- tetragonal calcium manganese nickel germanide (CaMnNiGe2) in I-4m2: DFT (r2SCAN) Ca-3d N(EF) per eV per Ca atom 0.19, Mn-3d N(EF) per eV per Mn atom 0.44, Ni-3d N(EF) per eV per Ni atom 0.59, Ge-4s N(EF) per eV per Ge atom 0.026, Ge-4p N(EF) per eV per Ge atom 0.28